Task: estimate the SevenNet-0+D3(BJ) (machine-learned potential) result for the (10-10) surface of Cd6SSe5 (P31m) (12.8 Å film).
Answer: γ<sub>surf</sub> 0.42 J/m^2